crystal, space group, case, method, result
Al4B2N2As3P, #1, at a pressure of 15 GPa, WC, theoretical band gap 0.00 eV
TiNb2Ga3, #65, -, MACE-MPA-0 (machine-learned potential), volume 16.2 Å³/atom
Sc8Si4TeSe3, R-3m, -, PET-OMat-S (machine-learned potential), formation energy -1.10 eV/atom
Fe7Cr6, R-3m, -, MEAM (force field), volume 12.2 Å³/atom